First-principles data

* antipolar Pbca phase of ZrO₂ with 3.12% of the cations replaced by Al, another 3.12% by Y and 1.56% of the O atoms removed for charge compensation, relaxed lattice parameters and positions (zero stress), one Zr₃₀AlYO₆₃ SQS, no configurational averaging: DFT-LDA (remark: not checked against measurements) shortest pseudocubic lattice parameter 4.989 angstrom, intermediate pseudocubic lattice constant 5.038 angstrom, long-axis lattice parameter of the pseudocubic cell 5.201 angstrom
* monoclinic (P21/c) Hf0.5Zr0.5O2 with Gd on 3.12% of the cation sites and Ta on 3.12% of the cation sites, stress-free, one quasi-random Hf15Zr15GdTaO64 cell: r2SCAN+rVV10 (remark: not checked against measurements) shortest pseudocubic lattice parameter 5.115 angstrom, intermediate pseudocubic lattice constant 5.216 angstrom, long-axis lattice parameter of the pseudocubic cell 5.273 angstrom
* antipolar orthorhombic (Pbca) HfO2 with Ce on 12.5% of the cation sites, with the dopants clustered on neighbouring sites, Hf₂₈Ce₄O₆₄ periodic cell, no epitaxial constraint, relaxed lattice: GGA-PBEsol shortest pseudocubic lattice parameter 5.051 angstrom, intermediate pseudocubic lattice constant 5.101 angstrom, long-axis lattice parameter of the pseudocubic cell 5.252 angstrom
* P21/c Hf₀.₅Zr₀.₅O₂ with 6.25% of the cations replaced by Al, charge-balanced by O vacancies at 1.56% site concentration, polar-phase (001) in-plane lattice, ε∥ = -1%, this phase in its lowest-energy epitaxial orientation, single quasirandom Hf₁₅Zr₁₅Al₂O₆₃ supercell: r²SCAN (remark: not checked against measurements) shortest pseudocubic lattice parameter 4.980 angstrom, intermediate pseudocubic lattice constant 5.208 angstrom, long-axis lattice parameter of the pseudocubic cell 5.325 angstrom
* ZrO₂ in the tetragonal P42/nmc phase with 6.25% cerium substitution on the cation sublattice, polar-phase (111) in-plane lattice, ε∥ = -3%, this phase in its lowest-energy epitaxial orientation, single quasirandom Zr₃₀Ce₂O₆₄ supercell: r²SCAN (remark: not checked against measurements; the tetragonal cell is distorted, and is tetragonal only on average) shortest pseudocubic lattice parameter 5.167 angstrom, intermediate pseudocubic lattice constant 5.180 angstrom, long-axis lattice parameter of the pseudocubic cell 5.368 angstrom
* P21/c HfO₂ with 6.25% of the cations replaced by Al, charge-balanced by O vacancies at 1.56% site concentration, polar-phase (001) in-plane lattice, ε∥ = -3%, this phase in its lowest-energy epitaxial orientation, single quasirandom Hf₃₀Al₂O₆₃ supercell: DFT-LDA (remark: not checked against measurements) shortest pseudocubic lattice parameter 4.810 angstrom, intermediate pseudocubic lattice constant 5.012 angstrom, long-axis lattice parameter of the pseudocubic cell 5.327 angstrom
* tetragonal (P42/nmc) Hf0.5Zr0.5O2 with Y on 6.25% of the cation sites and compensating vacancies on 1.56% of the O sites, clamped to the polar phase's (111) plane at 0% biaxial strain, in its own lowest orientation, one quasi-random Hf15Zr15Y2O63 cell: GGA-PBEsol (remark: not checked against measurements) shortest pseudocubic lattice parameter 5.070 angstrom, intermediate pseudocubic lattice constant 5.083 angstrom, long-axis lattice parameter of the pseudocubic cell 5.167 angstrom
* tetragonal (P42/nmc) HfO2 with Si on 6.25% of the cation sites, clamped to the polar phase's (001) plane at +2% biaxial strain, in its own lowest orientation, one quasi-random Hf30Si2O64 cell: r²SCAN (remark: not checked against measurements; the tetragonal cell is distorted, and is tetragonal only on average) shortest pseudocubic lattice parameter 5.019 angstrom, intermediate pseudocubic lattice constant 5.097 angstrom, long-axis lattice parameter of the pseudocubic cell 5.404 angstrom
* antipolar orthorhombic (Pbca) HfO2 with Fe on 18.8% of the cation sites and compensating vacancies on 4.69% of the O sites, stress-free, one quasi-random Hf26Fe6O61 cell: r²SCAN (remark: not checked against measurements) shortest pseudocubic lattice parameter 4.992 angstrom, intermediate pseudocubic lattice constant 5.050 angstrom, long-axis lattice parameter of the pseudocubic cell 5.194 angstrom
* tetragonal ZrO₂ in P42/nmc with non-compensating O vacancies at 1.56% of the O sites, epitaxially constrained to the polar phase's +2% biaxially strained (111) plane, in its own most stable orientation, Zr₃₂O₆₃ cell: r²SCAN (remark: not checked against measurements; the tetragonal cell is distorted, and is tetragonal only on average) shortest pseudocubic lattice parameter 5.123 angstrom, intermediate pseudocubic lattice constant 5.130 angstrom, long-axis lattice parameter of the pseudocubic cell 5.260 angstrom
* Hf₀.₅Zr₀.₅O₂ in the antipolar Pbca structure with a cation-site Si doping level of 6.25%, polar-phase (111) in-plane lattice, ε∥ = +3%, this phase in its lowest-energy epitaxial orientation, single quasirandom Hf₁₅Zr₁₅Si₂O₆₄ supercell: GGA-PBEsol (remark: not checked against measurements) shortest pseudocubic lattice parameter 5.081 angstrom, intermediate pseudocubic lattice constant 5.107 angstrom, long-axis lattice parameter of the pseudocubic cell 5.270 angstrom
* P21/c-phase ZrO₂ doped with tin (3.12% of cations) and containing uncompensated oxygen vacancies (3.12% of oxygen sites), relaxed lattice parameters and positions (zero stress), one Zr₃₁SnO₆₂ SQS, no configurational averaging: r²SCAN (remark: not checked against measurements) shortest pseudocubic lattice parameter 5.153 angstrom, intermediate pseudocubic lattice constant 5.204 angstrom, long-axis lattice parameter of the pseudocubic cell 5.351 angstrom
* tetragonal (P42/nmc) Hf0.5Zr0.5O2 with La on 6.25% of the cation sites and compensating vacancies on 1.56% of the O sites, stress-free, one quasi-random Hf15Zr15La2O63 cell: GGA-PBEsol (remark: not checked against measurements; the tetragonal cell is distorted, and is tetragonal only on average) shortest pseudocubic lattice parameter 5.105 angstrom, intermediate pseudocubic lattice constant 5.113 angstrom, long-axis lattice parameter of the pseudocubic cell 5.182 angstrom
* tetragonal (P42/nmc) phase of Hf₀.₅Zr₀.₅O₂ doped with Ca on 3.12% of cation sites, with 1.56% of the O sites vacant for charge compensation, polar-phase (111) in-plane lattice, ε∥ = -3%, this phase in its lowest-energy epitaxial orientation, single quasirandom Zr₁₆Hf₁₅CaO₆₃ supercell: r2SCAN+rVV10 (remark: not checked against measurements; the tetragonal cell is distorted, and is tetragonal only on average) shortest pseudocubic lattice parameter 5.118 angstrom, intermediate pseudocubic lattice constant 5.127 angstrom, long-axis lattice parameter of the pseudocubic cell 5.257 angstrom
* tetragonal (P42/nmc) HfO2 with uncompensated vacancies on 1.56% of the O sites, stress-free, Hf32O63 cell: DFT-LDA (remark: not checked against measurements) shortest pseudocubic lattice parameter 5.000 angstrom, intermediate pseudocubic lattice constant 5.000 angstrom, long-axis lattice parameter of the pseudocubic cell 5.099 angstrom
* Hf₀.₅Zr₀.₅O₂:Y,Ti (P21/c monoclinic), Y on 6.25% and Ti on 3.12% of cation sites, compensating vacancies on 1.56% of O sites, relaxed lattice parameters and positions (zero stress), one Zr₁₅Hf₁₄Y₂TiO₆₃ SQS, no configurational averaging: GGA-PBEsol (remark: not checked against measurements) shortest pseudocubic lattice parameter 5.139 angstrom, intermediate pseudocubic lattice constant 5.197 angstrom, long-axis lattice parameter of the pseudocubic cell 5.288 angstrom
* P21/c HfO₂ with 3.12% of the cations replaced by Mg, charge-balanced by O vacancies at 1.56% site concentration, relaxed lattice parameters and positions (zero stress), one Hf₃₁MgO₆₃ SQS, no configurational averaging: GGA-PBEsol (remark: not checked against measurements) shortest pseudocubic lattice parameter 5.102 angstrom, intermediate pseudocubic lattice constant 5.168 angstrom, long-axis lattice parameter of the pseudocubic cell 5.271 angstrom
* ZrO₂, tetragonal, S.G. P42/nmc, cation sites 6.25% La and 6.25% Ta, polar-phase (001) in-plane lattice, ε∥ = +2%, this phase in its lowest-energy epitaxial orientation, single quasirandom Zr₂₈La₂Ta₂O₆₄ supercell: GGA-PBEsol (remark: not checked against measurements; the tetragonal cell is distorted, and is tetragonal only on average) shortest pseudocubic lattice parameter 5.061 angstrom, intermediate pseudocubic lattice constant 5.188 angstrom, long-axis lattice parameter of the pseudocubic cell 5.382 angstrom
* antipolar orthorhombic (Pbca) HfO2 with Sn on 3.12% of the cation sites and uncompensated vacancies on 1.56% of the O sites, stress-free, one quasi-random Hf31SnO63 cell: r2SCAN+rVV10 (remark: not checked against measurements) shortest pseudocubic lattice parameter 4.981 angstrom, intermediate pseudocubic lattice constant 5.059 angstrom, long-axis lattice parameter of the pseudocubic cell 5.226 angstrom
* HfO₂:La,Y (P21/c monoclinic), La on 6.25% and Y on 6.25% of cation sites, compensating vacancies on 3.12% of O sites, relaxed lattice parameters and positions (zero stress), one Hf₂₈La₂Y₂O₆₂ SQS, no configurational averaging: r²SCAN (remark: not checked against measurements) shortest pseudocubic lattice parameter 5.156 angstrom, intermediate pseudocubic lattice constant 5.227 angstrom, long-axis lattice parameter of the pseudocubic cell 5.322 angstrom
* N-doped monoclinic Hf₀.₅Zr₀.₅O₂ (P21/c) with N on 9.38% of anion sites and charge-compensating vacancies on 4.69% of O sites, relaxed lattice parameters and positions (zero stress), one Hf₁₆Zr₁₆O₅₅N₆ SQS, no configurational averaging: GGA-PBEsol (remark: not checked against measurements) shortest pseudocubic lattice parameter 5.154 angstrom, intermediate pseudocubic lattice constant 5.166 angstrom, long-axis lattice parameter of the pseudocubic cell 5.291 angstrom
* ZrO₂ in the polar orthorhombic Pca2_1 phase, epitaxial constraint: polar phase (111), biaxial strain -3%, orientation chosen by lowest energy for this phase: DFT-LDA (remark: not checked against measurements) shortest pseudocubic lattice parameter 4.971 angstrom, intermediate pseudocubic lattice constant 4.979 angstrom, long-axis lattice parameter of the pseudocubic cell 5.145 angstrom
* tetragonal (P42/nmc) phase of ZrO₂ doped with La on 6.25% of cation sites, with 1.56% of the O sites vacant for charge compensation, polar-phase (001) in-plane lattice, ε∥ = -1%, this phase in its lowest-energy epitaxial orientation, single quasirandom Zr₃₀La₂O₆₃ supercell: r2SCAN+rVV10 (remark: not checked against measurements) shortest pseudocubic lattice parameter 5.036 angstrom, intermediate pseudocubic lattice constant 5.141 angstrom, long-axis lattice parameter of the pseudocubic cell 5.247 angstrom
* antipolar orthorhombic (Pbca) Hf0.25Zr0.75O2 with uncompensated vacancies on 4.69% of the O sites, stress-free, one quasi-random Zr24Hf8O61 cell: GGA-PBEsol (remark: not checked against measurements) shortest pseudocubic lattice parameter 5.016 angstrom, intermediate pseudocubic lattice constant 5.033 angstrom, long-axis lattice parameter of the pseudocubic cell 5.240 angstrom